Computed values

According to PET-OMat-S (machine-learned potential), AlGa3In4As8 in P-4m2, tetragonal has a formation energy from the elements of -0.28 eV/atom.
At the PET-OMat-S (machine-learned potential) level, Ir4FeLa2Ge3 in P-4m2, tetragonal (remark: not the ground state) shows a formation energy from the elements of -0.69 eV/atom.